First-principles data

KBaFe4As4 (space group C2/m, No. 12); GGA-PBEsol; distance from arsenic to the closest atom in its first coordination shell: 2.293 Å; maximum first-shell bond length around arsenic: 2.327 Å